Within r2SCAN, Pb on the Sb site (3-fold site) in a sheet of ordered ScSbSe1.5Te1.5 (with 12.5% lead) (remark: doubtful) is found to have a work function Φ of 5.12 eV. Within optPBE-vdW, the (1 0 1) facet of AgLuTe2 (space group P-42_1m, #113) (7.7 Å thick) (remark: doubtful: it includes the strain energy of another functional's geometry) is found to have a surface energy of 0.53 J/m². A thin film exposing the (110) face of AlCo2Si (approximately 8 Å thick, indexed in the ordered unit cell, with In on the outermost Al sites) was studied in HSE06, where its mean density of states in a window of roughly ±0.2 eV centred on EF equals 0.283 states/eV per atom and its largest on-site spin moment equals 1.135 μB. Fe on the Ti site in Ti2CaO4 (space group Cmcm, #63) (on 1 of 12 sublattice sites) was studied in LDA, where its mean density of states in a window of roughly ±0.4 eV centred on EF equals 0.412 states/eV per atom, its degree of spin polarisation around EF equals -11.46 %, its net spin magnetic moment per cell equals 2.697 μB and its largest on-site spin moment equals 3.179 μB. Within r2SCAN+SOC, Sn substituting for As in Zr5Pb3As (space group P63/mcm) (1 in 4) is found to have a mean density of states in a window of roughly ±0.4 eV centred on EF of 0.507 states/eV per atom. Within r2SCAN, a neutral Se vacancy defect (site 3 of 4) in a sheet of TaZr3Se8 (36 atoms/cell) is found to have a work function Φ of 5.02 eV. Within PBEsol, AlNbHf2 (space group Cmcm, #63) is found to have a lowest ω_opt(Γ) (< 0 if imaginary) of 84.71 1/cm. Within MS-PBEl, the (1 0 0) facet of AgTaHf (space group P4/nmm, #129) (13.5 Å thick) (remark: doubtful: it includes the strain energy of another functional's geometry) is found to have a surface energy of 2.05 J/m². Ag3PtNiY3 (space group P-62c, #190) was studied in PBEsol, where its formation energy from the elements equals -0.54 eV atom⁻¹. The (11-20) surface of RhAl3S6 (space group R-3) (6.0 Å film) was studied in r2SCAN+D3(BJ)-ATM, where its electron affinity (EA) equals 5.57 eV. Al3Sc2YN6 (space group P2/m, #10) was studied in PET-MAD-S 1.6 (machine-learned potential), where its G_VRH equals 138.3 GPa, its E_Hill equals 329.1 GPa, its highest Γ-point phonon frequency of the simulation cell equals 756.4 1/cm, its VRH Poisson's ratio equals 0.189, its polycrystalline longitudinal sound velocity equals 9.104 km/s and its transverse elastic wave velocity in the polycrystal equals 5.636 km/s. Zr4Ti3N7 (space group P-1) was studied in MS2, where its mean density of states in a window of roughly ±0.4 eV centred on EF equals 0.377 states/eV per atom. Within HSE06, Rb on the Ra site (5-fold site) in Bi2CaRa2 (space group Cc, #9) (on 1 of 12 sublattice sites) (remark: doubtful: it includes the strain energy of another functional's geometry) is found to have a substitutional energy of 1.94 eV. A neutral Cd-on-Hg antisite (next to 4 S) in Cd5Hg2S6Se (space group Imm2) (28-atom cell, from the pure elements) was studied in OFR2 (remark: doubtful: it includes the strain energy of another functional's geometry), where its formation energy E_f equals -1.04 eV. Within PET-OMat-S+D3(BJ) (machine-learned potential), BiLi2CsBr6 (space group R-3, #148) is found to have a formation energy from the elements of -1.54 eV atom⁻¹. Within r2SCAN, Sr5Bi3O (space group Fmmm) (remark: doubtful: the average over energy may be far from the value at the Fermi level itself, and can even change the other way) is found to have a mean density of states in a window of roughly ±0.4 eV centred on EF of 0.260 states/eV per atom.